Relaxed structures from a DFT study of an O vacancy near the interface of amorphous Al2O3 on ZnO(11-20)

They can include metastable forms and reference structures, such as a clean host or a free molecule. Learned potentials proposed many of the starting structures, and made any amorphous part.

A reaction's end (Al50H2O138Zn64, charge +2), relaxed in r2SCAN:
254
Lattice="11.2082 0 0 0 10.4233 0 0 0 24.4161" pbc="T T T"
Zn 7.494 2.724 0.226
O 3.93 7.184 0.522
O 9.683 1.753 0.591
Zn 3.808 5.185 0.605
O 7.557 10.071 0.584
Zn 9.548 10.225 0.568
Zn 1.977 7.944 0.743
Zn 1.848 2.632 0.78
O 1.852 4.636 0.77
O 7.55 4.591 0.786
O 9.455 7.292 0.845
Zn 7.626 7.942 0.794
O 1.988 9.84 0.829
Zn 3.737 0.097 0.909
O 3.766 2.107 0.851
Zn 9.301 5.26 0.924
O 6.695 2.111 2.214
Zn 10.333 2.582 2.219
Zn 4.809 7.841 2.231
Zn 1.016 0.021 2.347
Zn 6.708 0.161 2.261
O 4.698 4.688 2.312
Zn 6.598 5.25 2.258
O 4.863 9.828 2.34
O 10.371 9.802 2.346
O 1.018 2.01 2.404
Zn 4.859 2.72 2.38
O 10.389 4.57 2.414
O 1.12 7.219 2.44
O 6.67 7.236 2.369
Zn 10.482 7.847 2.39
Zn 1.025 5.27 2.456
Zn 7.597 2.692 3.822
Zn 3.881 0.033 3.926
Zn 9.46 0.064 3.911
O 9.451 2.035 3.917
O 3.913 7.241 3.914
Zn 7.63 7.866 3.933
O 7.61 9.839 3.882
O 3.888 2.019 3.954
Zn 2.021 2.634 3.963
O 1.967 4.611 4.05
O 7.578 4.661 3.983
Zn 9.456 5.242 4.009
Zn 3.812 5.27 3.951
O 9.491 7.22 4.015
Zn 2.052 7.879 4.008
O 2.013 9.847 3.992
Zn 10.485 2.582 5.445
Zn 6.573 5.351 5.433
O 6.686 2.012 5.487
Zn 4.795 7.857 5.549
Zn 10.522 7.993 5.46
Zn 6.653 10.422 5.457
Zn 1.133 0.051 5.604
O 1.113 2.023 5.621
Zn 4.806 2.638 5.56
O 4.809 4.624 5.578
O 1.087 7.218 5.631
O 6.712 7.269 5.624
O 4.812 9.823 5.555
O 10.424 9.94 5.58
O 10.336 4.599 5.679
Zn 1.025 5.238 5.662
H 9.583 6.486 7.03
Zn 3.899 0.009 7.185
O 3.929 1.989 7.187
Zn 7.566 2.077 7.151
O 9.514 2.152 7.218
Zn 2.058 2.617 7.244
O 2.012 4.59 7.235
H 7.677 4.721 7.235
Zn 3.867 5.223 7.211
O 3.911 7.192 7.178
O 9.524 7.438 7.182
Zn 7.558 7.985 7.23
O 2.034 9.79 7.207
O 7.649 9.967 7.16
Zn 9.573 0.025 7.256
Zn 9.327 4.312 7.306
Zn 2.041 7.815 7.254
O 6.735 1.93 8.843
Zn 4.867 2.596 8.804
O 4.902 4.578 8.769
Zn 6.736 5.218 8.78
O 6.759 7.177 8.823
Zn 4.845 7.784 8.81
O 4.849 9.754 8.761
O 1.202 1.941 8.883
O 10.43 4.466 8.863
Zn 1.086 5.154 8.882
O 1.124 7.139 8.873
Zn 10.523 7.849 8.925
O 10.454 9.814 8.864
Zn 1.148 10.387 8.859
Zn 6.691 10.351 8.913
Zn 10.56 2.462 8.975
O 7.685 4.504 10.283
O 4.003 1.942 10.407
Zn 7.74 2.525 10.436
Zn 3.931 5.126 10.434
O 3.968 7.101 10.409
O 9.564 7.077 10.412
O 2.054 9.691 10.412
O 7.703 9.674 10.392
Zn 3.889 10.383 10.383
O 9.582 1.818 10.5
Zn 2.141 2.553 10.548
O 2.055 4.539 10.463
Zn 2.101 7.729 10.499
Zn 7.696 7.717 10.515
Zn 9.556 5.09 10.551
Zn 9.566 10.252 10.637
O 4.928 9.714 11.89
O 6.808 1.812 12.049
Zn 6.822 5.072 12.012
Zn 10.67 2.353 12.086
Zn 4.91 2.477 12.099
O 10.558 4.333 12.075
O 4.93 4.499 12.053
Zn 10.477 7.587 12.119
Zn 4.875 7.734 12.064
O 1.334 1.759 12.158
Zn 1.183 5.075 12.239
O 1.234 7.13 12.24
O 6.732 7.051 12.218
O 10.557 9.565 12.213
Zn 1.22 10.22 12.184
Zn 6.803 10.205 12.151
O 8.05 4.095 13.078
O 8.122 9.213 13.148
O 9.212 6.469 13.159
O 2.694 9.373 13.204
O 2.504 4.137 13.341
O 9.322 1.506 13.423
O 3.758 1.581 13.381
Al 7.782 2.427 13.441
O 3.771 6.755 13.387
Al 4.172 10.298 13.502
Al 4.028 5 13.568
Al 7.863 7.531 13.581
Al 2.307 7.728 13.599
Al 9.683 4.804 13.657
Al 2.213 2.38 13.81
Al 9.605 9.906 13.929
O 0.568 2.867 14.346
O 0.208 5.535 14.358
O 5.618 9.963 14.373
O 11.116 0.238 14.612
O 6.799 1.994 14.821
O 4.928 4.208 14.838
O 9.936 8.292 14.835
Al 10.404 1.924 14.861
O 9.51 3.688 15.085
O 1.38 8.108 15.102
Al 11.165 7.056 15.19
Al 1.262 4.332 15.326
O 7.507 7.301 15.318
Al 6.805 0.262 15.383
O 8.563 10.367 15.503
O 2.45 0.372 15.685
O 2.521 2.975 15.739
O 2.721 5.535 15.698
Al 1.01 9.851 15.725
Al 6.167 3.213 15.954
Al 3.784 4.148 16.242
O 6.87 4.851 16.25
O 4.956 7.715 16.31
Al 8.957 7.759 16.284
Al 6.28 6.515 16.423
O 10.133 1.799 16.615
O 10.294 6.627 16.655
Al 9.95 3.555 16.802
Al 3.177 1.495 16.856
O 4.652 2.678 16.917
O 0.354 4.339 16.898
Al 3.427 6.74 16.974
O 6.323 0.072 17.054
Al 9.446 0.16 17.094
O 11.103 9.725 17.211
O 7.281 2.745 17.357
O 4.55 5.373 17.447
Al 5.019 9.116 17.624
O 1.72 6.818 17.73
O 8.704 8.792 17.669
O 3.926 0.057 17.848
Al 7.422 4.582 17.918
Al 0.177 5.905 18.002
O 7.201 6.592 17.987
Al 7.015 1.256 18.226
O 9.188 4.436 18.16
O 2.144 1.61 18.415
O 3.879 7.881 18.41
O 8.664 0.727 18.623
O 2.768 4.168 18.856
Al 7.583 8.093 18.872
Al 11.11 9.041 18.872
Al 4.493 4.506 19.03
Al 1.314 3.057 19.093
O 10.685 7.318 19.128
O 6.137 9.109 19.139
Al 2.825 0.157 19.195
O 6.251 4.185 19.229
Al 2.358 7.662 19.151
O 1.635 9.256 19.316
O 10.854 2.393 19.364
O 0.385 4.76 19.428
Al 9.96 3.953 19.755
O 6.273 1.482 19.911
Al 9.67 1.268 20.083
O 10.382 9.957 20.204
O 8.632 2.783 20.323
Al 5.716 10.263 20.439
Al 6.953 3.139 20.509
O 2.172 6.655 20.496
O 8.145 7.731 20.501
Al 9.795 6.965 20.635
Al 2.303 4.817 20.662
O 3.91 10.319 20.658
O 4.173 4.738 20.779
O 1.763 3.045 20.867
O 9.46 5.239 20.91
O 6.857 4.384 21.806
O 11.016 7.617 21.781
O 6.632 9.66 21.834
O 1.37 0.179 22.042
O 10.128 1.194 21.983
Al 10.868 9.95 21.965
Al 5.265 5.094 22.096
O 5.441 6.854 22.143
Al 1.592 7.097 22.147
Al 7.089 7.79 22.108
Al 1.636 1.986 22.205
Al 3.126 10.126 22.331
O 1.826 5.276 22.372
Al 8.617 4.95 22.486
O 2.913 8.286 22.55
O 3.286 1.593 22.733
O 8.446 6.786 22.807
O 8.758 3.322 23.136
Al 10.105 2.293 23.37
Al 4.563 7.934 23.399
O 10.161 9.224 23.446
O 0.664 2.803 23.503
O 4.62 4.192 23.515
Al 10.215 7.359 23.546
O 6.109 1.586 23.647
O 10.289 5.324 23.607
O 4.504 9.825 23.573
Al 6.349 10.173 23.594
Al 4.54 2.416 23.669
Al 0.833 5.073 23.77
O 6.371 8.261 23.812
O 0.863 6.987 23.928

A reaction's end (Al50H2O138Zn64, charge +2), relaxed in r2SCAN:
254
Lattice="11.2082 0 0 0 10.4233 0 0 0 24.4161" pbc="T T T"
Zn 7.507 2.713 0.202
O 3.931 7.176 0.52
O 9.681 1.749 0.588
Zn 3.801 5.179 0.584
O 7.557 10.065 0.584
Zn 9.549 10.22 0.571
O 7.548 4.608 0.689
Zn 1.974 7.929 0.742
O 3.769 2.099 0.846
Zn 1.849 2.62 0.775
O 1.853 4.624 0.752
O 9.459 7.283 0.849
Zn 7.631 7.939 0.792
O 1.992 9.823 0.831
Zn 3.736 0.089 0.906
Zn 9.305 5.251 0.915
O 6.704 2.119 2.203
Zn 10.328 2.548 2.24
Zn 6.604 5.242 2.167
Zn 4.806 7.84 2.229
Zn 1.011 0.001 2.344
Zn 6.711 0.168 2.259
O 4.71 4.684 2.284
O 4.866 9.825 2.339
O 1.018 1.988 2.388
Zn 4.862 2.711 2.374
O 10.381 4.543 2.389
Zn 1.005 5.258 2.425
O 1.115 7.205 2.441
O 6.667 7.225 2.366
Zn 10.477 7.845 2.407
O 10.363 9.797 2.351
Zn 7.604 2.653 3.836
Zn 3.875 0.033 3.92
Zn 9.479 0.046 3.946
O 3.891 2.016 3.948
O 9.463 2.022 3.949
O 7.574 4.634 3.908
Zn 3.787 5.267 3.895
O 3.904 7.236 3.915
Zn 7.642 7.896 3.914
O 7.608 9.857 3.884
Zn 2.003 2.586 3.964
O 1.978 4.57 3.986
Zn 9.45 5.226 3.977
O 9.475 7.196 4.008
Zn 2.03 7.881 4.014
O 2.01 9.844 3.995
Zn 6.421 5.462 5.125
O 6.694 2.003 5.514
Zn 10.429 2.6 5.545
Zn 6.658 10.398 5.484
Zn 1.089 0.028 5.602
O 1.087 2.005 5.617
Zn 4.815 2.623 5.556
O 4.773 4.621 5.55
O 10.399 4.594 5.608
Zn 1.112 5.216 5.591
O 1.086 7.19 5.634
O 6.685 7.286 5.596
Zn 4.767 7.888 5.556
Zn 10.444 7.858 5.563
O 4.799 9.841 5.559
O 10.421 9.82 5.574
Zn 7.661 2.023 7.147
H 7.016 4.347 7.104
H 7.722 4.619 7.105
Zn 3.87 0.028 7.178
O 3.912 2.007 7.181
O 9.557 1.952 7.208
Zn 2.029 2.602 7.237
O 2.005 4.587 7.231
Zn 3.859 5.232 7.195
O 3.896 7.199 7.182
O 9.502 7.217 7.23
Zn 7.635 7.873 7.221
O 2.015 9.795 7.213
O 7.638 9.875 7.161
Zn 9.969 5.37 7.279
Zn 2.015 7.822 7.256
Zn 9.581 10.352 7.252
O 6.736 1.933 8.81
Zn 4.865 2.571 8.797
O 4.821 4.568 8.797
Zn 4.799 7.841 8.807
O 4.829 9.794 8.761
O 1.157 1.966 8.882
Zn 10.485 2.525 8.858
O 10.465 4.517 8.88
Zn 1.161 5.152 8.926
O 1.117 7.132 8.88
O 6.723 7.228 8.862
Zn 10.478 7.816 8.891
O 10.457 9.769 8.885
Zn 6.695 10.335 8.881
Zn 1.118 10.411 8.861
Zn 6.5 5.364 9.161
O 7.68 4.495 10.325
O 3.994 1.958 10.412
Zn 7.734 2.502 10.414
O 3.957 7.107 10.412
O 9.547 7.077 10.43
O 2.046 9.711 10.411
O 7.701 9.719 10.398
Zn 3.88 10.401 10.395
O 9.591 1.851 10.461
Zn 2.113 2.531 10.539
O 2.038 4.522 10.518
Zn 3.877 5.133 10.494
Zn 2.081 7.753 10.499
Zn 7.712 7.775 10.545
Zn 9.554 5.097 10.569
Zn 9.579 10.282 10.62
O 4.925 9.72 11.894
O 6.803 1.826 12.047
Zn 10.661 2.354 12.057
Zn 4.903 2.49 12.103
O 10.544 4.332 12.092
O 4.928 4.515 12.076
Zn 6.823 5.08 12.09
Zn 10.47 7.596 12.12
Zn 4.87 7.743 12.069
O 1.325 1.762 12.168
O 1.227 7.139 12.244
O 6.73 7.059 12.228
O 10.547 9.574 12.211
Zn 1.209 10.225 12.189
Zn 6.798 10.22 12.156
Zn 1.162 5.08 12.282
O 8.046 4.096 13.12
O 8.117 9.218 13.149
O 9.209 6.467 13.17
O 2.69 9.381 13.201
O 9.324 1.511 13.418
O 3.759 1.587 13.382
Al 7.78 2.421 13.443
O 2.503 4.138 13.36
O 3.766 6.764 13.391
Al 4.169 10.303 13.508
Al 4.018 5.011 13.601
Al 7.866 7.538 13.593
Al 2.303 7.738 13.598
Al 9.682 4.804 13.676
Al 2.212 2.377 13.814
Al 9.606 9.91 13.927
O 0.575 2.869 14.361
O 0.217 5.536 14.364
O 5.615 9.964 14.377
O 11.118 0.239 14.609
O 6.8 1.989 14.824
O 4.938 4.209 14.849
O 9.935 8.291 14.835
Al 10.407 1.927 14.86
O 9.523 3.687 15.1
O 1.382 8.112 15.104
Al 11.169 7.06 15.193
Al 1.273 4.328 15.335
O 7.508 7.301 15.327
Al 6.807 0.259 15.386
O 8.567 10.369 15.502
O 2.456 0.376 15.675
O 2.739 5.532 15.696
Al 1.014 9.855 15.723
O 2.531 2.974 15.752
Al 6.179 3.211 15.96
Al 3.795 4.143 16.256
O 6.883 4.848 16.256
O 4.963 7.712 16.311
Al 8.961 7.753 16.289
Al 6.284 6.508 16.433
O 10.144 1.792 16.616
O 10.301 6.624 16.656
Al 9.964 3.546 16.814
Al 3.185 1.493 16.854
O 4.665 2.674 16.924
O 0.366 4.336 16.908
Al 3.437 6.74 16.976
O 6.33 0.069 17.057
Al 9.452 0.156 17.094
O 11.109 9.72 17.208
O 7.296 2.741 17.359
O 4.564 5.375 17.451
Al 5.026 9.113 17.623
O 1.728 6.812 17.728
O 8.712 8.79 17.67
O 3.929 0.052 17.841
Al 7.436 4.578 17.923
Al 0.183 5.901 18.007
O 7.211 6.589 17.991
Al 7.024 1.254 18.228
O 9.202 4.436 18.167
O 2.148 1.601 18.409
O 3.885 7.879 18.41
O 8.672 0.723 18.623
O 2.778 4.159 18.842
Al 7.59 8.092 18.873
Al 11.114 9.034 18.868
Al 4.503 4.5 19.03
Al 1.323 3.049 19.086
O 10.69 7.31 19.13
Al 2.365 7.66 19.148
O 6.143 9.105 19.139
Al 2.83 0.15 19.191
O 6.261 4.18 19.23
O 1.639 9.251 19.311
O 10.862 2.39 19.36
O 0.401 4.757 19.439
Al 9.97 3.95 19.763
O 6.28 1.478 19.912
Al 9.679 1.261 20.081
O 10.387 9.949 20.199
O 8.641 2.777 20.319
Al 5.722 10.259 20.439
Al 6.963 3.133 20.511
O 2.177 6.654 20.492
O 8.15 7.729 20.501
Al 2.299 4.813 20.65
Al 9.798 6.962 20.639
O 3.915 10.312 20.654
O 4.174 4.737 20.773
O 1.776 3.034 20.858
O 9.465 5.236 20.914
O 6.861 4.379 21.806
O 11.022 7.626 21.778
O 6.635 9.653 21.834
O 1.375 0.168 22.038
O 10.138 1.179 21.979
Al 10.874 9.931 21.962
Al 5.268 5.088 22.09
O 5.445 6.848 22.141
Al 1.595 7.091 22.144
Al 7.093 7.785 22.107
Al 1.64 1.976 22.196
Al 3.13 10.117 22.327
O 1.823 5.268 22.359
Al 8.619 4.944 22.495
O 2.917 8.277 22.548
O 3.288 1.583 22.73
O 8.456 6.789 22.804
O 8.769 3.303 23.111
Al 10.112 2.278 23.364
Al 4.566 7.926 23.398
O 0.668 2.798 23.492
O 4.619 4.183 23.504
Al 10.218 7.355 23.548
O 10.165 9.219 23.451
O 6.111 1.578 23.64
O 10.288 5.316 23.598
O 4.506 9.817 23.571
Al 6.351 10.165 23.593
Al 4.542 2.407 23.663
Al 0.83 5.053 23.753
O 6.373 8.253 23.812
O 0.864 6.973 23.923

A reaction's end (Al50H2O138Zn64, charge +2), relaxed in HSE06:
254
Lattice="11.2082 0 0 0 10.4233 0 0 0 24.4161" pbc="T T T"
Zn 7.531 2.7 0.222
O 3.946 7.166 0.499
O 9.664 1.748 0.57
Zn 3.836 5.161 0.593
O 7.554 10.04 0.583
Zn 9.545 10.212 0.563
O 1.864 4.631 0.739
O 3.774 2.087 0.826
Zn 1.851 2.621 0.762
O 7.575 4.562 0.787
O 9.467 7.282 0.818
Zn 1.993 7.921 0.751
Zn 7.626 7.918 0.793
O 2.004 9.815 0.825
Zn 3.748 0.075 0.894
Zn 9.321 5.245 0.889
O 6.693 2.078 2.233
Zn 10.336 2.535 2.236
Zn 4.818 7.814 2.235
Zn 6.711 0.13 2.273
O 4.719 4.657 2.294
Zn 6.625 5.208 2.272
O 4.859 9.803 2.333
O 10.372 9.785 2.335
Zn 1.023 10.416 2.339
O 1.028 1.984 2.38
Zn 4.857 2.685 2.375
O 10.401 4.535 2.373
Zn 1.034 5.237 2.441
O 1.116 7.189 2.427
O 6.676 7.204 2.356
Zn 10.473 7.828 2.396
Zn 7.61 2.643 3.839
Zn 9.471 0.007 3.935
O 9.465 1.988 3.937
Zn 3.857 5.242 3.944
O 3.906 7.217 3.913
Zn 7.618 7.824 3.945
O 7.606 9.805 3.896
Zn 3.883 10.421 3.932
O 3.888 1.987 3.956
Zn 2.007 2.582 3.966
O 2.01 4.567 4.009
O 7.576 4.617 3.998
Zn 9.454 5.197 3.961
O 9.482 7.173 3.996
Zn 2.035 7.851 4.006
O 2.012 9.82 3.99
O 6.691 1.985 5.522
Zn 10.425 2.583 5.532
Zn 6.645 5.263 5.536
Zn 4.807 7.818 5.55
Zn 6.668 10.39 5.49
O 1.081 1.979 5.615
Zn 4.811 2.609 5.558
O 4.821 4.598 5.591
O 10.395 4.571 5.607
Zn 1.084 5.198 5.605
O 1.089 7.175 5.631
O 6.698 7.215 5.623
Zn 10.439 7.824 5.567
O 4.814 9.792 5.564
O 10.416 9.798 5.578
Zn 1.085 10.421 5.592
Zn 7.639 2.175 7.144
O 3.913 1.971 7.193
O 9.531 1.967 7.215
Zn 2.035 2.574 7.222
O 2.003 4.557 7.237
H 7.576 4.79 7.153
Zn 3.854 5.195 7.199
Zn 9.633 5.265 7.213
O 3.902 7.168 7.195
O 9.494 7.191 7.225
Zn 2.025 7.797 7.242
Zn 7.64 7.87 7.211
O 2.017 9.775 7.213
O 7.639 9.852 7.163
Zn 3.882 10.409 7.171
Zn 9.556 10.366 7.232
Zn 6.636 5.261 8.631
O 6.728 1.905 8.807
Zn 10.504 2.509 8.845
Zn 4.859 2.569 8.797
O 4.861 4.564 8.817
Zn 4.822 7.796 8.811
Zn 10.475 7.792 8.835
O 4.825 9.761 8.778
Zn 6.691 10.311 8.841
Zn 1.114 10.393 8.845
O 1.161 1.957 8.889
O 10.392 4.521 8.85
Zn 1.116 5.139 8.883
O 1.114 7.121 8.884
O 6.732 7.178 8.865
O 10.451 9.756 8.867
H 8.523 4.125 9.227
O 7.893 4.35 9.932
O 3.998 1.967 10.432
Zn 7.712 2.329 10.441
O 3.957 7.123 10.437
O 9.547 7.12 10.44
O 2.043 9.72 10.414
O 7.674 9.712 10.407
Zn 3.885 10.402 10.391
O 9.601 1.827 10.459
Zn 2.119 2.545 10.534
O 2.05 4.542 10.494
Zn 3.919 5.153 10.474
Zn 7.675 7.749 10.518
Zn 2.084 7.759 10.477
Zn 9.678 5.197 10.627
Zn 9.572 10.246 10.588
O 4.902 9.736 11.925
O 6.777 1.841 12.08
Zn 10.656 2.345 12.051
Zn 4.864 2.52 12.132
O 10.58 4.334 12.095
Zn 10.475 7.643 12.126
Zn 4.845 7.762 12.089
O 1.323 1.783 12.179
O 4.859 4.549 12.158
Zn 1.201 5.102 12.243
O 1.218 7.161 12.243
O 10.536 9.606 12.22
Zn 1.21 10.245 12.169
Zn 6.773 10.22 12.16
O 6.723 7.081 12.287
Zn 6.66 5.156 12.419
O 8.066 4.103 12.978
O 9.207 6.474 13.152
O 8.104 9.251 13.161
O 2.67 9.415 13.223
O 9.312 1.528 13.411
O 3.737 1.608 13.41
Al 7.786 2.451 13.45
O 2.438 4.152 13.425
O 3.732 6.804 13.414
Al 4.152 10.328 13.526
Al 7.907 7.579 13.62
Al 2.272 7.776 13.597
Al 9.712 4.825 13.652
Al 3.917 5.062 13.72
Al 2.181 2.36 13.847
Al 9.589 9.936 13.923
O 0.547 2.87 14.377
O 0.2 5.563 14.352
O 5.593 10.009 14.405
O 11.088 0.252 14.617
O 6.804 2.027 14.827
O 9.894 8.296 14.816
Al 10.38 1.931 14.856
O 4.934 4.219 14.868
O 9.469 3.705 15.05
O 1.345 8.14 15.098
Al 11.144 7.079 15.186
Al 1.278 4.346 15.284
O 7.514 7.3 15.333
Al 6.798 0.294 15.397
O 8.556 10.397 15.505
O 2.791 5.552 15.639
O 2.41 0.428 15.659
Al 0.991 9.879 15.722
O 2.513 2.999 15.774
Al 6.158 3.217 15.981
Al 3.787 4.142 16.284
O 6.874 4.852 16.261
O 4.981 7.71 16.321
Al 8.953 7.774 16.3
Al 6.3 6.517 16.444
O 10.118 1.834 16.605
O 10.293 6.655 16.652
Al 9.962 3.592 16.763
O 0.349 4.389 16.836
Al 3.163 1.503 16.861
O 4.648 2.671 16.928
Al 3.46 6.748 16.972
O 6.328 0.086 17.066
Al 9.447 0.188 17.091
O 11.093 9.744 17.203
O 7.271 2.745 17.366
O 4.551 5.371 17.465
Al 5.026 9.121 17.624
O 1.744 6.799 17.694
O 8.705 8.806 17.674
O 3.906 0.043 17.805
Al 7.432 4.572 17.924
Al 0.191 5.906 17.981
O 7.22 6.594 17.992
O 9.197 4.434 18.134
Al 7.029 1.258 18.241
O 2.158 1.602 18.428
O 3.876 7.888 18.398
O 8.678 0.736 18.622
O 2.789 4.151 18.861
Al 7.59 8.099 18.874
Al 11.107 9.043 18.859
Al 4.508 4.501 19.044
Al 1.333 3.047 19.119
O 10.707 7.316 19.114
Al 2.351 7.649 19.126
O 6.141 9.109 19.131
Al 2.835 0.135 19.178
O 6.261 4.18 19.23
O 1.636 9.244 19.281
O 10.876 2.385 19.369
O 0.395 4.742 19.38
Al 9.976 3.947 19.726
O 6.29 1.477 19.918
Al 9.689 1.267 20.086
O 10.391 9.954 20.191
O 8.648 2.785 20.296
Al 5.729 10.258 20.441
Al 6.975 3.134 20.508
O 2.174 6.642 20.47
O 8.16 7.732 20.488
Al 9.809 6.966 20.626
O 3.924 10.307 20.63
Al 2.336 4.813 20.672
O 4.194 4.738 20.78
O 1.778 3.053 20.879
O 9.484 5.238 20.876
O 6.882 4.375 21.795
O 11.034 7.628 21.758
O 6.642 9.645 21.823
O 1.388 0.163 22.013
O 10.137 1.18 21.965
Al 10.881 9.939 21.951
Al 5.293 5.077 22.096
O 5.462 6.835 22.133
Al 1.607 7.104 22.125
Al 7.102 7.776 22.099
Al 1.655 1.963 22.197
Al 3.145 10.111 22.31
O 1.847 5.288 22.361
Al 8.658 4.943 22.459
O 2.94 8.275 22.513
O 3.31 1.568 22.706
O 8.474 6.776 22.77
O 8.796 3.322 23.105
Al 10.124 2.276 23.357
Al 4.579 7.919 23.383
O 10.17 9.222 23.427
O 0.682 2.742 23.493
O 4.642 4.162 23.495
Al 10.227 7.363 23.529
O 6.128 1.564 23.637
O 10.318 5.328 23.574
O 4.519 9.805 23.553
Al 6.363 10.151 23.588
Al 4.559 2.387 23.656
Al 0.857 5.117 23.761
O 6.389 8.242 23.788
O 0.879 7.002 23.9
